{"compound": "AuCuSn", "space_group": "I4/mmm, tetragonal", "method": "HSE06", "remark": "without LO-TO splitting", "highest-frequency Γ mode without LO–TO splitting [cm^-1]": 173}
{"compound": "Al₂NP", "space_group": "P3m1, trigonal", "method": "PET-OMat-S (machine-learned potential)", "remark": "without LO-TO splitting", "highest-frequency Γ mode without LO–TO splitting [cm^-1]": 629}
{"compound": "NbNiV₂", "space_group": "P4/mmm, tetragonal", "method": "MACE-MPA-0 (machine-learned potential)", "remark": "without LO-TO splitting", "highest-frequency Γ mode without LO–TO splitting [cm^-1]": 224}
{"compound": "Mo₄Nb₃Ta", "space_group": "P4/mmm, tetragonal", "method": "HISS", "remark": "without LO-TO splitting", "highest-frequency Γ mode without LO–TO splitting [cm^-1]": 273}
{"compound": "RbScTe2", "space_group": "P63/mmc", "method": "LDA", "remark": "without LO-TO splitting", "highest-frequency Γ mode without LO–TO splitting [cm^-1]": 249}
{"compound": "RePd2", "space_group": "Cmcm", "method": "CHGNet 0.3.0 (machine-learned potential)", "remark": "without LO-TO splitting", "highest-frequency Γ mode without LO–TO splitting [cm^-1]": 198}
{"compound": "O₈SiSn₆", "space_group": "F4̄3m, cubic", "system": "at a pressure of 5 GPa", "method": "MACE-MPA-0 (machine-learned potential)", "remark": "without LO-TO splitting", "highest-frequency Γ mode without LO–TO splitting [cm^-1]": 817}
{"compound": "AgCuCdGeSe4", "space_group": "I-4", "method": "r2SCAN", "remark": "without LO-TO splitting", "highest-frequency Γ mode without LO–TO splitting [cm^-1]": 261}
{"compound": "PdV", "space_group": "Pmma, orthorhombic", "system": "uniaxial [100] strain of +1.5%", "method": "PBEsol", "remark": "without LO-TO splitting", "highest-frequency Γ mode without LO–TO splitting [cm^-1]": 247}
{"compound": "CdF₆Pb", "space_group": "R3̄, rhombohedral", "method": "PBEsol+D3", "remark": "without LO-TO splitting", "highest-frequency Γ mode without LO–TO splitting [cm^-1]": 498}
{"compound": "CuH₆IrK₂", "space_group": "P3̄m1, trigonal", "method": "HSE06", "remark": "without LO-TO splitting", "highest-frequency Γ mode without LO–TO splitting [cm^-1]": 2008}
{"compound": "GeNi₃", "space_group": "P6₃/mmc, hexagonal", "method": "HSE06", "remark": "without LO-TO splitting", "highest-frequency Γ mode without LO–TO splitting [cm^-1]": 297}